Computed values

With PBE0-D3(BJ)/SMD//B3LYP-D4, we obtain for Si–O bond cleavage in water of the SiON model cluster Si(NH2)2(OH)–OSiH3 by HF with added HCl (3 additional explicit water molecules, 1 M preassociated etchant, associative pathway) (remark: this method missed its lab check) a G_rel (TS4, Si-O formation, 25 °C, zero at separated reactants) of -79.1 kJ mol⁻¹, a free energy of the adduct INT4 relative to the isolated reactants at 25 °C of -95.9 kJ mol⁻¹, a Gibbs free energy at 25 °C of adduct intermediate Int5 referenced to the infinitely separated reactants of -81.2 kJ mol⁻¹, a Gibbs free energy of intermediate 6 (adduct) relative to the separated reactants at 25 °C of -70.3 kJ mol⁻¹, a ΔG_rel(TS7) vs. separated reactants, Si-O dissociation, 25 °C of -62.9 kJ mol⁻¹ and a Gibbs free energy change from the separated reactants to the product complex at 25 °C of -98.5 kJ mol⁻¹. Calculations on the reaction PH2C(CH3)3(g) → PHC(CH3)3* + H* (dissociative adsorption; PHC(CH3)3 goes to the In atom and H to the P atom) at two top atoms that face each other across a trough (bare In and bare P) on clean InP(110) surface (1.47 nm² supercell) with r2SCAN+rVV10 (remark: charges from the smooth valence density) yield a total atomic charge from Bader analysis of the atoms that came from the gas, at the TS of -0.18 e and a Bader net charge of the atoms supplied by the gas, with the products adsorbed of -0.68 e. With PBEsol ΔSCF on r2SCAN+rVV10 geometries, we obtain for a surface Hf atom (bonded to 4 O and 4 F; 2.4 Å below the adsorbate-free surface's top heavy atom) beside reacted AlHMe2 (split into CH3Al (on F) and CH4 (with no bond to the surface)) on F-terminated m-HfO2(-111) (18.3 F nm⁻²) (at a coverage of 0.76/nm²) (remark: its lab check passed, but had no case like this; the surface is metastable, as it has a lower form; other products may be lower; less sure, as electrons probably drifted into a level that the hole pulls down; less sure for a transition metal in a compound) a Hf 4f7/2 chemical shift referenced to the substrate's own Hf 4f7/2 line of -0.63 eV. With HSE06, we obtain for C interstitial near the interface of SiO2 on both c-plane faces of 4H-SiC (model no. 3) (0.6 Å into the amorphous SiO2 from interface 2, the C face, (000-1), of 4H-SiC against SiO2, bonded to 1 C + 1 O at charge +2, bonded to 1 C + 1 H + 2 Si at charge -2, Fermi level at the VBM of 4H-SiC, against graphite) (remark: one site in one model; includes a wider rearrangement of the stack; not converged with the cell's size; not checked against measurements) an E^f (q = +2) of 1.78 eV. Calculations on the reaction in which H2O2 in water oxidizes the germanium–silicon bond of the SiGe model cluster GeH(OH)2-SiH3 (+3 explicit H₂O, c(etchant) = 1 mol/L, stepwise oxidation, alternative to the most favorable path found) with PBE0-D3(BJ)/SMD//B3LYP-D4 (remark: this method missed its lab check; ωB97M-V's barriers for Ge and SiGe are far above those from measured etch rates) yield an overall free-energy barrier ΔG‡ (25 °C, largest climb from the reactants or any earlier minimum) of 76.1 kJ mol⁻¹. With transition-state theory on RPBE//r2SCAN+rVV10, we obtain for the etch step (*O)SiF3 + H2O(g) → *OH + SiF3(OH)(g) (H2O breaking the last Si-O back bond; once the site has reacted with 3 HF) on bare α-quartz SiO2(0001), closed by siloxane bridges (1.44 nm² cell) (remark: r2SCAN+rVV10 missed its lab check on barriers) a common logarithm of the rate in s⁻¹ per empty site for crossing the barrier from the gas at 1 Torr and 25 °C of -16.8, a common logarithm of the rate in s⁻¹ per empty site for crossing the barrier from the gas at 1 Torr and 250 °C of -8.8, a common logarithm of the rate in s⁻¹ per empty site for crossing the barrier from the gas at 1 Torr and 600 °C of -4.4, a log10 of the rate constant in s⁻¹ for reaction from the adsorbed state at 25 °C of -9.2 and a log10 of the rate constant in s⁻¹ for reaction from the adsorbed state at 250 °C of -0.1. Calculations on a surface Mo atom (bonded to 10 Mo, and to 2 O of the adsorbate; 0.2 Å above the adsorbate-free surface's top heavy atom) beside intact adsorbed 2,2,6,6-tetramethyl-3,5-heptanedione (enol) on pristine molybdenum (110) substrate (at a coverage of 0.65/nm²) with RPBE ΔSCF on r2SCAN+rVV10 geometries (remark: its lab check passed, but had no case like this) yield a Mo 3d5/2 binding energy (referenced to the Fermi level, calibrated to one measured line) of 228.04 eV and a Mo 3d5/2 chemical shift referenced to the substrate's own Mo 3d5/2 line of 0.15 eV. Calculations on the N–Sc complex (N_i–Sc_Ga) in wurtzite gallium(III) nitride (charge 0, C1 but nearly Cs symmetry, local vibrational mode: the highest of 3, mainly a stretch of N-N) with RPBE at r2SCAN's lattice yield a harm. freq. of 1265 cm^-1. Calculations on an O atom (bonded to 2 In and 2 Zn; 3.27 Å from the defect) at an O vacancy (charge 0; the missing O was bonded to 3 In and 1 Zn; nearest metals Zn at 1.9 Å, In at 1.9 Å, In at 2.1 Å, In at 2.3 Å and Ga at 3.3 Å) in amorphous In-Ga-Zn-O (In:Ga:Zn = 2:1:3) with HSE06 on r2SCAN geometries (remark: such values missed their lab check; a learned potential made the glass) yield a C_Q (e²qQ/h) of ¹⁷O of 1.14 MHz. Calculations on the reaction Zr(CH3)* + H* → Zr* + CH4* on Al-terminated D023-ZrAl3(110) with RPBE//rev-vdW-DF2 (remark: the saddle is only one stage's, and another may be higher; a lower minimum lies just before the saddle; DFT didn't follow the whole path) yield an activation energy E_a (reference: reactants adsorbed separately) of 0.55 eV. Calculations on Ge–O bond scission in Ge(OH)3-OGe(OH)3, a molecular model of GeO2, via acidic hydrolysis with H3O⁺ in water (1 additional explicit water molecule(s), etchant 1 mol/L, associative pathway) with ωB97M-V/SMD//B3LYP-D4 (remark: this method missed its lab check; with so few waters the separated reactants lie too high, so the etchant seems too reactive) yield a Gibbs free energy change from the separated reactants to the product complex at 25 °C of 28.1 kJ mol⁻¹. With optB88-vdW//rev-vdW-DF2, we obtain for the reaction SiH2Cl2* → SiHCl2* + H* on Ni/Si-terminated NiSi(111) precovered with 8.6 CO per nm² (1.16 nm² cell) (remark: the same calculation in rev-vdW-DF2 missed its lab check on clean surfaces' barriers; the surface itself rearranges; the barrier may be too high, as the path starts above the reactants' lowest state) an E_a from the adsorbed reactant of 1.53 eV. Calculations on the dissociation of adsorbed HCl into adsorbed Cl and H on Rh(100) with harmonic transition-state theory on rev-vdW-DF2 (remark: this method missed its lab check on barriers; no saddle, as the path falls straight to the products; a reactant or product has no intact minimum) yield a base-10 logarithm of the per-site reverse rate constant in s⁻¹ at 300 °C and unit coverages of -1.2. Calculations on gaseous IrCp(NCMe) (name: (acetonitrile)(cyclopentadienyl)iridium) with ωB97M-V//ωB97X-D3(BJ) (remark: not checked against measurements; the ion may have a lower form) yield an EA_ad of 0.61 eV. With HSE06 on r2SCAN geometries, we obtain for an O atom (bonded to 2 In and 1 Zn; 3.98 Å from the defect) at an O vacancy with one H 2.2 Å away (charge -1; as H on metal; the missing O was bonded to 2 In and 1 Zn; the metals nearest to the vacant site are In at 1.6 Å, Zn at 1.7 Å, In at 2.4 Å, Ga at 3.3 Å and In at 3.5 Å) in amorphous In-Ga-Zn-O (In:Ga:Zn = 3:1:1) (remark: such values missed their lab check; a learned potential made the glass; it may ionize in a larger cell; metals trap two of the electrons, and in HSE06 such forms are almost never as stable as charge +1) a C_Q (e²qQ/h) of ¹⁷O of 3.89 MHz. With r²SCAN, we obtain for interstitial H in a non-crystalline In-Ga-Sn mixed oxide (In:Ga:Sn = 4:1:1 by moles of metal) (structure 3, 155 atoms per cell) (remark: a learned potential made the glass; not checked against measurements; the RPA puts such levels lower in energy) a thermodynamic transition level (+1/-1) below E_C (most favorable site per charge state, only hydride configurations at q = -1) of -1.43 eV. Calculations on the Ti–O complex (Ti_Al–O_N) in wurtzite aluminum nitride (lowest-energy configuration for each charge state) with DD-r2SCAN (remark: not checked against measurements) yield an ε(+/0) − E_v of 4.46 eV, a pressure dependence of the (+1/0) level above E_V, d(E_T − E_V)/dP of 14 meV/GPa and a pressure derivative of the (+1/0) level depth below the conduction-band minimum of 30 meV/GPa. With G0W0@ωB97X-D3(BJ)//ωB97X-D3(BJ), we obtain for gaseous Pt(MeCp)Me2(NH2) (name: amidodimethyl(methylcyclopentadienyl)platinum) (remark: not checked against measurements) an ionisation energy of occupied level 13, counted from the highest, degenerate levels grouped of 14.2 eV, an ionisation energy of occupied level 14, counted from the highest, degenerate levels grouped of 14.7 eV, an ionisation energy of occupied level 15, counted from the highest, degenerate levels grouped of 14.8 eV, an ionisation energy of occupied level 16, counted from the highest, degenerate levels grouped of 15.1 eV, an ionisation energy of occupied level 17, counted from the highest, degenerate levels grouped of 17.0 eV and an ionisation energy of occupied level 18, counted from the highest, degenerate levels grouped of 18.0 eV. Calculations on a N atom occupying a Te lattice site (N_Te) in rhombohedral bismuth(III) telluride (using pure-element chemical potentials, for the 6c site with 3 Bi and 2 Te contacts averaging 3.36 Å) with rev-vdW-DF2 with HSE06 band edges (remark: not checked against measurements) yield a formation energy with the Fermi level at midgap of 2.55 eV and a thermodynamically stable charge state at E_F = E_VBM + E_g/2 of -1 e. Calculations on MgZnO2 (Pmc21) with H on 6.25% of the O sites (2.6×10²¹ cm⁻³) (ordered alloy, periodic array of neutral dopants, site beside 2 Mg and 2 Zn, at the undoped r2SCAN lattice, site symmetry m, no spin-orbit coupling) with r²SCAN (remark: the same calculation in HSE06 missed its lab check; another form is close in energy, and other methods may prefer it) yield a m*_opt (electrons) of 0.717 m0 and a Drude plasma frequency of 2.26 eV. Calculations on an O atom (bonded to 2 Ga and 2 Zn; 3.91 Å from the defect) at an O vacancy holding one H (charge -1; as H on metal; the missing O was bonded to 2 In and 2 Ga; nearest metals Ga at 1.8 Å, In at 2.4 Å, Ga at 2.5 Å, In at 3.1 Å and In at 3.3 Å) in amorphous In-Ga-Zn-O (In:Ga:Zn = 2:3:1) with LAK on r2SCAN geometries (remark: such values missed their lab check; a learned potential made the glass; it may ionize in a larger cell; metals trap two of the electrons, and in HSE06 such forms are almost never as stable as charge +1) yield a C_Q (e²qQ/h) of ¹⁷O of 3.74 MHz. Calculations on the ligand transfer F* + SiCl(CH3)3 → Cl* + SiF(CH3)3, which hands Cl to a top Sc atom (originally bonded to 5 F) on ScF3(100), fivefold site (1.62 nm² surface cell) with r2SCAN+rVV10 yield an atomic charge of the reacting Sc atom at the transition state from Bader analysis of 2.25 e, an atomic charge of the reacting F atom at the transition state from Bader analysis of -0.80 e, an atomic charge of the reacting Si atom at the transition state from Bader analysis of 2.89 e and an atomic charge of the reacting Cl atom at the transition state from Bader analysis of -0.70 e. With r²SCAN, we obtain for a Ga atom (bonded to 4 O; 3.09 Å from the defect) at interstitial H (charge +1; as a hydroxyl; nearest metals Ga at 2.5 Å, Zn at 2.5 Å, Zn at 2.6 Å, In at 2.8 Å and Ga at 3.0 Å) in amorphous In-Ga-Zn-O (In:Ga:Zn = 1:2:1) (remark: not checked against measurements; a learned potential made the glass; without the cell's charged background, about 0.2 eV higher per unit of positive charge; with the core hole its sign may differ) an initial-state Ga 1s core-level binding energy shift relative to the Ga average in the defect-free film of 0.29 eV and an initial-state Ga 1s core-level binding energy shift relative to the same atom in the defect-free structure of -0.07 eV. With PBEsol, we obtain for Ni (nickel) in Fm-3m (sheared along [001] on (110), cell otherwise free to relax) (remark: past the first instability in PBEsol) a shear stress based on instantaneous area at a shear strain γ of 17.5% of 23.1 GPa, a shear stress based on instantaneous area at a shear strain γ of 21% of 26.4 GPa, a shear stress based on instantaneous area at a shear strain γ of 24.5% of 29.0 GPa, a shear stress based on instantaneous area at a shear strain γ of 28% of 30.8 GPa, a shear stress based on instantaneous area at a shear strain γ of 30% of 31.0 GPa and a shear stress based on instantaneous area at a shear strain γ of 31.5% of 30.9 GPa.